1. isolated Na atom on substrate-free 1H-MoS2 single layer with a same-side S vacancy pair on nearest-neighbour sites of the upper face, relaxed adsorption geometry, approach from above: r2SCAN+rVV10 shortest Na-S distance 3.02 Å
2. tungsten at the coincidence-lattice interface of copper (111) with the (0001) face of β-phase Si3N4, 1 solute per 0.50 nm², 9:1 surface unit cell match, twist angle 0°, Si3N4 strain -0.3% and -0.3%: RPBE (remark: the same calculation in r2SCAN missed its lab check; an idealized interface, with no sites tried inside the Si3N4; the fracture surfaces are metastable; the conductor would break within itself first; holds only for this coverage, as the guest rebuilds the face; includes a transfer of charge that parted faces wouldn't have) Rice-Wang change in the work of separation per solute atom (negative if embrittling) (solute on the Si3N4 fracture surface) -0.56 eV